First-principles data

Compound  Space group  Case  Functional  Remark  Result  experimental value
4H-zinc monosulfide (101̄0)  P6₃mc, No. 186  10.0 Å thick  PBEsol+D3  -  ionization potential 5.95 eV  ZnS (phase not stated): ionisation energy = 7.6 eV
cubic V₄GaS₈ (001)  -  9.8 Å thick  DFT-PBE  doubtful  density of states within about 0.2 eV of the Fermi level 0.297 states/eV per atom; spin polarisation near the Fermi level -60.33 %  -
Cu1 Ni1 Ti1 (110)  I4mm, No. 107  4.3 Å thick  EAM (force field)  -  surface energy 1.62 J/m²  -
Al2 Bi1 O6 Sc1  R3, No. 146  V_Sc⁰ defect, 40-atom supercell, elemental reference states  PET-OMat-S (machine-learned potential)  -  formation energy 10.53 eV  -